1. AuGa2LaPt [P4/nmm], (1 1 0) facet, 6.6 Å film: OFR2 (remark: doubtful: it includes the strain energy of another functional's geometry) surface energy 1.23 J m-2